| crystal | space group | case | method | remark | result |
|---|---|---|---|---|---|
| wurtzite GaN | P63mc | Li on Ga's site next to Mn on Ga's site, charge -2, spin 2, about Cs symmetry, nucleus: Li with 4 N at 2.02 to 2.16 Å, part of the defect, 3.07 Å from the atom with the most spin | DD-PBE0 on HSE06 geometries | - | isotropic hyperfine constant a(⁷Li) 0.10 MHz; anisotropic ⁷Li hyperfine constant b (A∥ = a + 2b) 1.02 MHz; CQ(⁷Li) -0.09 MHz; net unpaired spin inside the atomic Voronoi polyhedron -0.001 electrons |
| InGaZnO₄ (IGZO) | No. 10 | pair made of Li at the Zn position and Hf at the In position, Ga and Zn ordered in rows, charge +1, spin 1/2, on the In site with 6 O at a mean 2.19 Å, about C1 symmetry, nucleus: Li with 5 O at 1.93 to 2.23 Å, part of the defect, 2.14 Å from the atom with the most spin | PBEsol on HSE06 geometries | - | isotropic hyperfine constant a(⁷Li) -1.36 MHz; anisotropic ⁷Li hyperfine constant b (A∥ = a + 2b) 1.11 MHz; CQ(⁷Li) -0.07 MHz; net unpaired spin inside the atomic Voronoi polyhedron -0.002 electrons |
| AlN (aluminum nitride) | - | pair made of Li at the Al position and Be at the Al position, charge -1, spin 1, about C1 symmetry, nucleus: Li with 4 N at 1.91 to 2.30 Å, part of the defect, 2.18 Å from the atom with the most spin | r2SCAN on HSE06 geometries | - | isotropic hyperfine constant a(⁷Li) -4.51 MHz; anisotropic ⁷Li hyperfine constant b (A∥ = a + 2b) -1.47 MHz; CQ(⁷Li) 0.36 MHz; net unpaired spin inside the atomic Voronoi polyhedron 0.066 electrons |
| MgO (magnesium oxide) | - | Li at the Mg position, charge 0, spin 1/2, about C4v symmetry, nucleus: Li with 6 O at 1.97 to 2.30 Å, part of the defect, 2.3 Å from the atom with the most spin | HSE06 | HSE06, which gave the structure, may spread the hole too far | isotropic hyperfine constant a(⁷Li) -5.88 MHz; anisotropic ⁷Li hyperfine constant b (A∥ = a + 2b) 1.86 MHz; CQ(⁷Li) -0.03 MHz; net unpaired spin inside the atomic Voronoi polyhedron -0.002 electrons; Ns↑ − Ns↓ in the atom's PAW sphere -0.001 electrons; p-projected spin magnetization within the atom's PAW sphere -0.001 electrons |